First-principles data

Q: What does r2SCAN+rVV10 give for PbRuCl6 (space group C2/m)?
A: The theoretical band gap is 0.50 eV.